Computed values

Ru, biaxially strained by +2% in the (0001) plane; PBEsol; density of states within about 0.2 eV of the Fermi level: 0.816 states/eV per atom; mean Fermi velocity: 6.359 10⁵ m/s; energy relative to the unstrained cell: 21.60 meV/atom; mean in-plane stress, positive in tension: 12.74 GPa